DFT results

When Pt2PdSrO6 [Cmmm, no. 65] is calculated with r2SCAN shifted to the HSE06 gap, the calculated onset above band gap is 0.22 eV, the onset of direct absorption at 10 per μm is 2.61 eV, the direct absorption at 589 nm is 2.0 per μm and the efficiency of an ideal solar cell 0.5 μm thick by direct absorption is 24.0 %.